Computed values

optB88-vdW gives Mg6AuZn (I4/mmm) (remark: doubtful: it includes the strain energy of another functional's geometry) a formation energy from the elements of -0.18 eV/atom.
DFT-PBEsol gives rhombohedral Cd<sub>4</sub>SSe<sub>3</sub> (R3m) (remark: without LO-TO splitting) a highest Γ-point phonon frequency of 272 1/cm.
DFT-PBEsol gives tetragonal AlB<sub>4</sub>N<sub>5</sub> (I-4m2) a bulk modulus of 332 GPa.
DFT-HSE06 predicts that orthorhombic La<sub>2</sub>Pd<sub>2</sub>ZnHgGa<sub>4</sub> (C222) has an electronic density of states near the Fermi level (within about 0.4 eV) of 0.479 states/eV per atom and a highest Γ-point phonon frequency of the simulation cell of 219.8 1/cm.
BLYP gives rhombohedral Mg<sub>3</sub>Ta<sub>2</sub>O<sub>8</sub> (R-3m) an electron effective mass m* of 0.47 m0.
rVV10+U gives monoclinic Cu<sub>2</sub>MgSiSeSTe<sub>2</sub> (Cm) an electron effective mass m* of 0.14 m0.
PET-MAD-S 1.6 (machine-learned potential) predicts that orthorhombic HfZr<sub>3</sub>Pd<sub>8</sub> (Immm) has a modulus of rigidity (Hill average) of 28.38 GPa, a VRH Young's modulus of 79.98 GPa, a highest Γ-point phonon frequency of the simulation cell of 199.9 1/cm, a mixing energy relative to HfPd<sub>2</sub> and ZrPd<sub>2</sub> in the I4/mmm structure of 1.182 meV atom⁻¹, a ν (Hill average) of 0.409 and a polycrystalline P-wave velocity of 4.174 km/s.
PET-OMAD-S (machine-learned potential) gives monoclinic Ga<sub>3</sub>P<sub>2</sub>Sb (Cm) a mean atomic volume of 22.6 Å³/atom.